wurtzite AlN, silicon–vacancy defect pair (Si_Al–Vac_Al), charge +1, C1 symmetry, atom: the defect's Si, with 4 N as neighbours | r²SCAN (remark: the ground state's spin is unsure) | on-site force constant along the stiffest axis (all other atoms fixed): 33.2 eV/Å² | middle eigenvalue of the on-site force-constant matrix with all other atoms held fixed: 29.7 eV/Å² | self-force constant along the softest principal axis with the rest of the lattice frozen: 28.0 eV/Å²
4H-SiC in P63mc, B on Si's site next to P on Si's site, 4H polytype, charge 0, Cs symmetry, atom: the defect's P, with 4 C as neighbours | r²SCAN (remark: the defect has a further local mode, which wasn't calculated) | on-site force constant along the stiffest axis (all other atoms fixed): 30.6 eV/Å² | middle eigenvalue of the on-site force-constant matrix with all other atoms held fixed: 30.3 eV/Å² | self-force constant along the softest principal axis with the rest of the lattice frozen: 27.7 eV/Å²
bixbyite In2O3 in Ia-3, no. 206, nitrogen–titanium defect pair (N_O–Ti_In), charge +2, C1 symmetry, atom: the defect's N, with 1 O, 1 Ti and 2 In as neighbours | r²SCAN | on-site force constant along the stiffest axis (all other atoms fixed): 21.5 eV/Å² | middle eigenvalue of the on-site force-constant matrix with all other atoms held fixed: 14.2 eV/Å² | self-force constant along the softest principal axis with the rest of the lattice frozen: 6.84 eV/Å²
BN in F-43m, interstitial H next to interstitial H, charge 0, C3v symmetry, atom: the defect's H nearest to B, with 1 B as neighbours | r²SCAN | on-site force constant along the stiffest axis (all other atoms fixed): 37.2 eV/Å² | middle eigenvalue of the on-site force-constant matrix with all other atoms held fixed: 12.4 eV/Å² | self-force constant along the softest principal axis with the rest of the lattice frozen: 12.2 eV/Å² | harmonic zero-point energy difference (H minus D): 121 meV
o-HfO2 in Pca2_1, no. 29, silicon–tantalum defect pair (Si_Hf–Ta_Hf), charge +1, C1 symmetry, atom: the defect's Si, with 4 O as neighbours | r²SCAN (remark: the structure may be metastable in r2SCAN) | on-site force constant along the stiffest axis (all other atoms fixed): 39.8 eV/Å² | middle eigenvalue of the on-site force-constant matrix with all other atoms held fixed: 36.2 eV/Å² | self-force constant along the softest principal axis with the rest of the lattice frozen: 25.9 eV/Å²
cubic diamond (C), boron–nitrogen defect pair (B_C–N_C), charge -1, Cs symmetry, atom: the defect's B, with 1 N and 3 C as neighbours | r²SCAN | on-site force constant along the stiffest axis (all other atoms fixed): 42.6 eV/Å² | middle eigenvalue of the on-site force-constant matrix with all other atoms held fixed: 41.3 eV/Å² | self-force constant along the softest principal axis with the rest of the lattice frozen: 38.1 eV/Å²
zinc-blende GaP in F-43m, no. 216, oxygen–vacancy defect pair (O_P–Vac_Ga), charge 0, C3v symmetry, atom: the defect's O, with 3 Ga as neighbours | r²SCAN | on-site force constant along the stiffest axis (all other atoms fixed): 10.6 eV/Å² | middle eigenvalue of the on-site force-constant matrix with all other atoms held fixed: 10.6 eV/Å² | self-force constant along the softest principal axis with the rest of the lattice frozen: 4.26 eV/Å²
cubic InP in F-43m, no. 216, phosphorus–phosphorus defect pair (P_In–P_In), charge 0, C1 symmetry, atom: the defect's P with the shorter distance to its nearest P, with 3 P as neighbours | r²SCAN (remark: further local modes may be missing) | on-site force constant along the stiffest axis (all other atoms fixed): 13.8 eV/Å² | middle eigenvalue of the on-site force-constant matrix with all other atoms held fixed: 10.3 eV/Å² | self-force constant along the softest principal axis with the rest of the lattice frozen: 6.09 eV/Å²
monoclinic ZrO2, aluminum–carbon defect pair (Al_Zr–C_O), charge +2, at a 3-fold site of O, C1 symmetry, atom: the defect's Al, with 4 O and 1 C as neighbours | r²SCAN | on-site force constant along the stiffest axis (all other atoms fixed): 29.6 eV/Å² | middle eigenvalue of the on-site force-constant matrix with all other atoms held fixed: 19.1 eV/Å² | self-force constant along the softest principal axis with the rest of the lattice frozen: 15.0 eV/Å²
zinc-blende CdTe in F-43m, no. 216, sodium–hydrogen defect pair (Na_Cd–H_i), charge 0, C3v symmetry, atom: the defect's H, with 1 Te as neighbours | r²SCAN | on-site force constant along the stiffest axis (all other atoms fixed): 16.0 eV/Å² | middle eigenvalue of the on-site force-constant matrix with all other atoms held fixed: 0.53 eV/Å² | self-force constant along the softest principal axis with the rest of the lattice frozen: 0.52 eV/Å² | harmonic zero-point energy difference (H minus D): 51 meV
Si2N2O in Cmc2_1, no. 36, aluminum–aluminum defect pair (Al_Si–Al_Si), charge 0, C1 symmetry, atom: the defect's Al, with 1 O and 3 N as neighbours | r²SCAN (remark: a nearby empty level may soften the modes too much) | on-site force constant along the stiffest axis (all other atoms fixed): 34.2 eV/Å² | middle eigenvalue of the on-site force-constant matrix with all other atoms held fixed: 24.0 eV/Å² | self-force constant along the softest principal axis with the rest of the lattice frozen: 19.3 eV/Å²
wurtzite GaN in P6_3mc, no. 186, calcium–sulfur defect pair (Ca_Ga–S_N), charge 0, C3v symmetry, atom: the defect's S, with 3 Ga and 1 Ca as neighbours | r²SCAN | on-site force constant along the stiffest axis (all other atoms fixed): 17.1 eV/Å² | middle eigenvalue of the on-site force-constant matrix with all other atoms held fixed: 16.9 eV/Å² | self-force constant along the softest principal axis with the rest of the lattice frozen: 14.8 eV/Å²
diamond-cubic Ge in Fd-3m, no. 227, silicon–oxygen defect pair (Si_Ge–O_i), at the measured lattice, charge 0, Cs symmetry, atom: the defect's Si, with 1 O and 3 Ge as neighbours | r²SCAN | on-site force constant along the stiffest axis (all other atoms fixed): 35.5 eV/Å² | middle eigenvalue of the on-site force-constant matrix with all other atoms held fixed: 14.8 eV/Å² | self-force constant along the softest principal axis with the rest of the lattice frozen: 13.9 eV/Å²
zinc-blende SiGe in F-43m, B on Ge's site next to a vacancy of Si, an ordered alloy, charge 0, C3v symmetry, atom: the defect's B, with 3 Si as neighbours | r²SCAN (remark: a nearby empty level may soften the modes too much; may depend on the cell's size and k-points) | on-site force constant along the stiffest axis (all other atoms fixed): 15.5 eV/Å² | middle eigenvalue of the on-site force-constant matrix with all other atoms held fixed: 15.5 eV/Å² | self-force constant along the softest principal axis with the rest of the lattice frozen: 4.70 eV/Å²
HfSiO4 in I41/amd, Si on Hf's site next to a vacancy of O, charge -2, C1 symmetry, atom: the defect's Si, with 3 O as neighbours | r²SCAN | on-site force constant along the stiffest axis (all other atoms fixed): 11.4 eV/Å² | middle eigenvalue of the on-site force-constant matrix with all other atoms held fixed: 9.50 eV/Å² | self-force constant along the softest principal axis with the rest of the lattice frozen: 8.31 eV/Å²
zinc-blende GaAs in F-43m, Be on Ga's site next to interstitial Li, charge 0, C3v symmetry, atom: the defect's Li, with 1 Be, 3 Ga and 6 As as neighbours | r²SCAN (remark: may depend on the cell's size and k-points) | on-site force constant along the stiffest axis (all other atoms fixed): 2.83 eV/Å² | middle eigenvalue of the on-site force-constant matrix with all other atoms held fixed: 2.81 eV/Å² | self-force constant along the softest principal axis with the rest of the lattice frozen: 2.81 eV/Å²